HSE06+D3(BJ)//r2SCAN+rVV10 predicts that a 2-atom nickel cluster on the bare (110) surface of rutile TiO₂ (lowest form found, unreacted with the surface) (remark: the same calculation in r2SCAN+rVV10 missed its lab check; depends on the slab's thickness) has a cluster binding energy per atom with respect to atoms in vacuum (> 0 if bound) of 2.43 eV.

rev-vdW-DF2 gives a cluster of 5 Ni atoms on a MoTe₂ monolayer (lowest form found, unreacted with the surface) (remark: the same calculation in r2SCAN+rVV10 missed its lab check; an atom lies within the surface; rests on an intact structure that is metastable against reacting with the surface; the program warned about an electronic state) a cluster binding energy per atom with respect to atoms in vacuum (> 0 if bound) of 3.37 eV.